Ca₂Au₂Pb (#127) / PBE+D3 (remark: doubtful: it includes the strain energy of another functional's geometry) / formation energy per atom: -0.7 eV/atom
ScNbO₄ (scandium niobate) (#7) / r2SCAN (remark: doubtful: it includes the strain energy of another functional's geometry) / formation energy per atom: -3.4 eV/atom
TaWMoS6 (Cm) / SevenNet-l3i5 (machine-learned potential) (remark: doubtful: it includes the strain energy of another functional's geometry) / formation energy per atom: -0.9 eV/atom
Ir₂Al₉ (#14) / PBE / formation energy per atom: -0.5 eV/atom